Calculations on monoclinic Cd<sub>2</sub>SiTe<sub>4</sub> in No. 7 with r2SCAN+rVV10 yield a ΔE<sub>f</sub> of -0.33 eV/atom.
With DFT (r2SCAN), we obtain for rhombohedral Rb<sub>7</sub>Pb<sub>7</sub>O<sub>12</sub>B in No. 146 a ΔE<sub>f</sub> of -1.49 eV/atom.
With DFT (r2SCAN), we obtain for monoclinic Al<sub>2</sub>Ge<sub>2</sub>O<sub>7</sub> in No. 15 a ΔE<sub>f</sub> of -2.48 eV/atom.
With hybrid DFT (HSE06), we obtain for Cs5GeSb2As in Pnma a ΔE<sub>f</sub> of -0.45 eV/atom.
Calculations on monoclinic SnNiCu<sub>2</sub>O<sub>4</sub> in No. 10 with r2SCAN+U yield a ΔE<sub>f</sub> of -1.24 eV/atom.
Calculations on tetragonal Mo<sub>7</sub>TaK<sub>8</sub>O<sub>24</sub> in No. 123 with DFT (r2SCAN) yield a ΔE<sub>f</sub> of -2.31 eV/atom.
Calculations on trigonal AlLiCs<sub>2</sub>Cl<sub>6</sub> in No. 164 with r2SCAN+rVV10 yield a ΔE<sub>f</sub> of -2.20 eV/atom.
Calculations on ScRhTe in F-43m with r2SCANh yield a ΔE<sub>f</sub> of -1.31 eV/atom.